Crystal	System	Method	Remark	Result
bare MgO(100)	C atom (bonded to 2 F and C) of intact adsorbed hexafluorobutadiene, coverage 0.71 per nm²	r2SCAN ΔSCF on r2SCAN+rVV10 geometries	not checked against measurements; at best metastable, as a reacted form is lower; less sure, as electrons probably drifted into a level that the hole pulls down	core-level C 1s binding-energy shift (relative to C bonded to 2 F and C in gaseous C4F6) -2.09 eV; final-state (screening) part of the C 1s shift (relative to C bonded to 2 F and C in gaseous C4F6) -0.79 eV
SiO2 on the polar faces of 4H-SiC	C atom (bonded to 4 Si at 1.90 to 2.03 Å; 1.2 Å from the defect's centre; 0.5 Å into the 4H-SiC from the interface at the C face (000-1) of 4H-SiC) at an O vacancy (charge 0; 0.7 Å into the amorphous SiO2 from the interface at the C face (000-1) of 4H-SiC) in a stack	HSE06 ΔSCF	atoms' shifts narrowly missed their lab check; one small model of the interface	core-level C 1s binding-energy shift (relative to the same atom without the defect) -1.11 eV
hydroxylated m-ZrO2(-111) at a bridging OH coverage of 4.5 nm⁻²	C atom (bonded to 2 H, C and Al, and to Zr of the surface) of intact adsorbed AlEt3, coverage 0.75 per nm²	r2SCAN ΔSCF on r2SCAN+rVV10 geometries	not checked against measurements; a bond of the surface opens	core-level C 1s binding-energy shift (relative to C bonded to 2 H, C and Al in gaseous AlEt3) -1.22 eV; initial-state part of the C 1s shift (relative to C bonded to 2 H, C and Al in gaseous AlEt3) 0.19 eV; final-state (screening) part of the C 1s shift (relative to C bonded to 2 H, C and Al in gaseous AlEt3) -1.41 eV
Cl-covered Si(100)-p(2×1) with all dimers doubly occupied (one Cl per dimer Si)	C atom (in CH3; bonded to 3 H, and to Si of the surface) of reacted ZnMe2 (split into CH3ClZn (with Cl from the slab, with no bond to the surface) and CH3 (on Si)), coverage 0.85 per nm²	PBEsol ΔSCF on r2SCAN+rVV10 geometries	not checked against measurements; other products may be lower	core-level C 1s binding-energy shift (relative to C bonded to 3 H and Zn in gaseous ZnMe2) -0.49 eV
bare, distorted (100) surface of cubic TaN	C atom (bonded to H, 2 C and Mg, and to Ta of the surface; C-C 1.42 to 1.43 Å, C-Mg 2.38 Å, C-surface Ta 2.81 Å) of intact adsorbed MgCp2, coverage 0.65 per nm²	PBEsol ΔSCF on r2SCAN+rVV10 geometries	not checked against measurements; the thin slab distorts; the surface is metastable, as it has a lower form; partly dissociated, with a bond stretched by over 18%; the slab is probably too thin, so it may be 0.4 eV off	core-level C 1s binding-energy shift (relative to C bonded to H, 2 C and Mg in gaseous MgCp2, after adding the adsorbate-free surface's work function) -1.50 eV
amorphous SiO2 with 4.1 OH per nm²	C atom (in C2H7O2Si; bonded to 3 H and O) of the adsorbed product of the step O-SiMe(OMe)2* + H2O → O-SiMe(OH)(OMe)* + MeOH (earlier: SiMe(OMe)3 binds at O-H and loses OMe as MeOH), coverage 0.69 per nm²	PBEsol ΔSCF on r2SCAN+rVV10 geometries	not checked against measurements; one small patch, and a learned potential made the glass; the surface is metastable, as it has a lower form; the product may have lower forms	core-level C 1s binding-energy shift (relative to C bonded to 3 H and O in gaseous SiMe(OMe)3) -0.01 eV
hydroxylated w-ZnO(0001) with a bridging OH coverage of 5.6 nm⁻²	C atom (in C2H5Zn; bonded to 3 H and C) of reacted ZnEt2 (split into C2H5Zn (on O) and C2H5 (on Zn)), coverage 0.92 per nm²	PBEsol ΔSCF on r2SCAN+rVV10 geometries	not checked against measurements; the slab has an unscreened polarization field; other products may be lower	core-level C 1s binding-energy shift (relative to C bonded to 3 H and C in gaseous ZnEt2) -2.23 eV
clean Mo(110)	C atom (bonded to H and 2 C, and to 2 Mo of the surface; one of 3 alike) of intact adsorbed HfCp(NMe2)3, coverage 0.89 per nm²	PBEsol ΔSCF on r2SCAN+rVV10 geometries	not checked against measurements; partly dissociated, with a bond stretched by over 18%	core-level C 1s binding-energy shift (relative to C bonded to H, 2 C and Hf in gaseous HfCp(NMe2)3, after adding the adsorbate-free surface's work function) -0.96 eV